Crystal	Symmetry	System	Functional	Remark	Result
polar orthorhombic HfO2 doped with 6.25% Ce (cation-site basis), dopant-ordered by filling adjacent cation planes perpendicular to the Pca2_1 c axis in turn	-	unstrained Hf30Ce2O64 supercell	LDA	not checked against measurements	orientationally averaged ε_∞ 5.34
gas-phase ion-pair formation e⁻ + AlMe3(PMe3) → AlMe3⁻ + PMe3⁺ + e⁻	-	-	B2GP-PLYP-D3(BJ)//ωB97X-D3(BJ)	not checked against measurements	minimum energy thermochemically required for the reaction at 0 K 8.76 eV
alpha-arsenic selenide	-	point defect In_As, occupying 4e with 3 Se neighbours at an average 2.42 Å	DD-RSH-CAM	-	nearest-neighbour In–Se distance, charge state 0 2.56 Å; off-center distance of the In dopant, charge state 0 0.40 Å; nearest-neighbour In–Se distance, charge state -1 2.65 Å; off-center distance of the In dopant, charge state -1 0.11 Å; nearest-neighbour In–Se distance, charge state -2 2.79 Å; off-center distance of the In dopant, charge state -2 0.49 Å
amorphous SiO2 with 4.1 OH per nm²	-	etch step (*O)3SiCl + HF(g) → (*O)2SiClF + *OH (HF breaking the Si-O back bond), at the Si that starts bonded to O at 1.61, O at 1.63, O at 1.64 and Cl at 2.01 Å, whose 1.64 Å bond breaks, 1.45 nm² cell	HSE06-D3(BJ)//r2SCAN+rVV10 with a CCSD(T) cluster correction	r2SCAN+rVV10 missed its lab check on barriers; one patch of a glass that a learned potential made; one site of one small amorphous model; the surface is metastable, as it has a lower form	E_a (from the adsorbed state) 1.58 eV; E(TS) − E(separated reactants) 0.96 eV; reverse activation energy 2.13 eV
amorphous mixed oxide of indium, gallium and zinc in the atomic proportions 3:1:1	-	Zn atom (bonded to 4 O at 1.93 to 2.06 Å), defect-free, melt-quenched sample 2	HSE06 on r2SCAN geometries	such values missed their lab check; a learned potential made the glass	C_Q (e²qQ/h) of ⁶⁷Zn 22.3 MHz
tantalum	Im-3m, No. 229	point defect I_Ta	RPBE + defect scattering theory	-	dilute-limit defect resistivity per at.% 6.89 μΩ cm per at.%
4H-silicon carbide	-	Vac_C–F_C, 4H polytype, charge -1, C1 symmetry, atom: the defect's F, with 1 Si as neighbours	r²SCAN	-	on-site force constant along the stiffest axis (all other atoms fixed) 29.5 eV/Å²; middle eigenvalue of the on-site force-constant matrix with all other atoms held fixed 4.62 eV/Å²; lowest eigenvalue of the single-atom Hessian (all other atoms frozen) 3.92 eV/Å²
fragmentation of surface-bound Mo(HBr)(NH) into surface-bound Mo(NH) and HBr on the (001) face of beta-Mo2N terminated by molybdenum and nitrogen	-	-	RPBE//rev-vdW-DF2	this method puts whole depositions too far uphill; the program warned about an electronic state	reaction energy relative to isolated adsorbed species, without coadsorbate interactions 0.21 eV
the gas-phase reaction Hf(CH3O)3Cp + Si(NH2)4 → Hf(CH3O)3(NH2) + Si(NH2)3(cyclo[CHCHCHCHCH])	-	second reactant: a molecular model of an amino group; surface modeled: silicon nitride	ωB97X-D3(BJ)	another of the model's groups binds in the highest saddle, which may lie too low	singlet TS entropy with respect to the isolated reactants (step 2 of 2, 298 K, 1 bar) -192.2 J/(mol K); zero-point correction to the barrier measured from the separated reactants for step 2 of 2 on the singlet pathway -0.6 kJ mol⁻¹
pair of neutral Rb and Pt atoms in vacuum	-	most stable electronic state found within the spin-unrestricted approach	scalar-relativistic r2SCAN	-	net number of unpaired spins at a separation of 0.8 Å 1; net number of unpaired spins at a separation of 0.9 Å 1; net number of unpaired spins at a separation of 1 Å 1; net number of unpaired spins at a separation of 1.1 Å 1; net number of unpaired spins at a separation of 1.2 Å 1; net number of unpaired spins at a separation of 1.3 Å 1
titanium disilicide	Fddd, No. 70	C54 structure, axes b < a < c, in compression along [010], other stresses relaxed	RPBE	-	compressive load per unit instantaneous area at 12% axial shortening 43.8 GPa
step with initial state CI* and final state C* + I* on Ru (0001)	-	-	RPBE//rev-vdW-DF2	not checked against measurements	reaction energy relative to isolated adsorbed species, without coadsorbate interactions -1.66 eV
F⁻-facilitated Si–Si hydrolysis step in aqueous silicon etching (cluster model SiH2(SiH3)-SiH3)	-	with 3 extra water molecules treated explicitly, 1 mol L⁻¹ etchant, direct pathway involving no adduct	DLPNO-CCSD(T)/CBS//B3LYP-D4 plus ωB97M-V/SMD solvation	this method missed its lab check; the change with temperature is unreliable; rough, as its top isn't a saddle	per-bond log10 TST rate (rate in s⁻¹) for 1 M etchant at T = 80 °C -6.4
ZrO2 in space group Pca2₁ (No. 29)	-	(111)-oriented film at -1% biaxial strain, lowest unconstrained polarization-switching path found for 32 formula units	GGA-PBEsol	not checked against measurements	energy barrier for polarization reversal 33.9 meV per formula unit
GaAs	F-43m	ordered alloy with C on 1 of 8 As sites, neutral Ga8As7C cell of symmetry F-43m, in tension along [111], other stresses relaxed	r²SCAN	-	energy relative to the unstrained structure at 1% tensile strain 0.8 meV/atom; energy relative to the unstrained structure at 2.5% tensile strain 5.0 meV/atom; energy relative to the unstrained structure at 5% tensile strain 19.8 meV/atom; energy relative to the unstrained structure at 7.5% tensile strain 43.2 meV/atom; energy relative to the unstrained structure at 10% tensile strain 74.3 meV/atom; energy relative to the unstrained structure at 12.5% tensile strain 110.8 meV/atom
bare amorphous InGaZnO4 substrate	-	N atom (in C2H6N; bonded to 2 C, and to Ga of the surface) of reacted Ti(NMe2)4 (split into C6H18N3Ti (on O and Zn) and C2H6N (on Ga)), 0.86 nm⁻² coverage	r2SCAN+rVV10	one small patch, and a learned potential made the glass; other products may be lower	d_N-C 1.45 Å; adsorbate–surface N–Ga bond length 1.84 Å; Δz above the uppermost heavy atom of the adsorbate-free surface -0.2 Å
Pt(111) without adsorbates	-	one impact of a neutral 6.8 eV Xe atom, incident at 30° from the normal, on a line that passes 0.41 Å from Pt at the top and 0.81 Å from Pt 2.3 Å below the top, slab at 0 K, depths below the host's highest atom, negative above it	r2SCAN molecular dynamics	one trajectory, not a mean	E_kin,proj(t = 1.3 fs) 6.85 eV; E_kin,proj(t = 24 fs) 6.90 eV; E_kin,proj(t = 44.4 fs) 6.89 eV; E_kin,proj(t = 65 fs) 6.61 eV; E_kin,proj(t = 86.5 fs) 4.83 eV; E_kin,proj(t = 101.9 fs) 1.20 eV
interstitial carbon near the interfaces of SiO2 on the polar basal faces of 4H-SiC	-	0.6 Å into the amorphous SiO2 from interface 2, the C face, (000-1), of 4H-SiC against SiO2, bonded to 1 C + 2 O at charge +2, bonded to 1 C + 1 H + 1 O + 1 Si at charge -2, Fermi level at the VBM of 4H-SiC, against graphite	r²SCAN	one site in one model; not checked against measurements	defect formation energy in charge state +2 1.81 eV
F substituting for one Si atom at a depth of 5.1 Å in Si-terminated PtSi(011)	-	c > a > b cell setting	BEEF-vdW on rescaled rev-vdW-DF2 geometries	the same calculation in rev-vdW-DF2 missed its lab check on pure metals	F_Si defect formation energy with chemical potentials fixed by gas-phase HF minus ½ H2 for F and the elemental solid for Si 2.12 eV
gas-phase reaction GeH3 → GeH2 + H	-	-	a collision-limit estimate on ωB97M-V//PBE0-D3(BJ)	not checked against measurements	log10(k∞,max/s⁻¹) at 200 °C -10.1; log10(k∞,max/s⁻¹) at 300 °C -5.5; log10(k∞,max/s⁻¹) at 400 °C -2.3
the gas-phase dissociative electron attachment e⁻ + GeCl3(OAc) → GeCl2(OAc) + Cl⁻	-	-	r2SCAN-D4//ωB97X-D3(BJ)	not checked against measurements	minimum energy thermochemically required for the reaction at 0 K 0.09 eV
Pca21-phase ZrO2 with lanthanum on 6.25% of its cation sites, 1.56% of its O sites vacant to compensate and a further 1.56% vacant without compensation	-	fully relaxed, one Zr30La2O62 special quasirandom structure (SQS), single-domain, x_1 along the long axis and x_3 along P, with P referenced to fluorite	GGA-PBEsol	not checked against measurements; the gap is narrow, which makes responses unsure	d33 piezoelectric coefficient -3.5 pm/V; d31 piezoelectric coefficient -1.7 pm/V; d32 piezoelectric coefficient -3.7 pm/V; d15 piezoelectric coefficient -3.7 pm/V; d24 piezoelectric coefficient 9.2 pm/V; effective piezoelectric coefficient d33,f of a clamped film along c -5.35 pm/V
gas-phase dissociation LaCl2(OMe)⁺ → LaCl(OMe) + Cl⁺	-	-	ωB97M-V//ωB97X-D3(BJ)	not checked against measurements	dissociation energy D_0 9.00 eV
clean Si0.75Ge0.25(001)-2×1, strained to the lattice of Si (−1.0%)	-	reaction PH3(g) → PH2* + H* (dissociative adsorption) at the two atoms of one dimer (bare Si and bare Si), 2.36 nm² cell	transition-state theory on RPBE//r2SCAN+rVV10	r2SCAN+rVV10 missed its lab check on barriers; one random arrangement of the alloy	lg(r/s⁻¹) per free surface site, gas → TS, 1 Torr, 400 °C 1.6; lg(r/s⁻¹) per free surface site, gas → TS, 1 Torr, 600 °C 1.8; lg(r/s⁻¹) per free surface site, gas → TS, 1 Torr, 800 °C 1.9; lg(r/s⁻¹) per free surface site, gas → TS, 1 Torr, 1000 °C 2.1; log₁₀ of the first-order rate constant for reaction from the adsorbed state, in s⁻¹, at 400 °C 7.1; log₁₀ of the first-order rate constant for reaction from the adsorbed state, in s⁻¹, at 600 °C 8.4